Calculated properties

* La2YInN (P4/mmm): DFT-LDA (remark: doubtful: the cell and its end members may not have kept one structure) ΔH_mix relative to La3InN (Pm-3m) and Y3InN (Pm-3m) 36.85 meV per atom
* LaY2InN (P4/mmm): PET-OMAD-S (machine-learned potential) (remark: doubtful: the cell and its end members may not have kept one structure) ΔH_mix relative to La3InN (Pm-3m) and Y3InN (Pm-3m) 64.34 meV per atom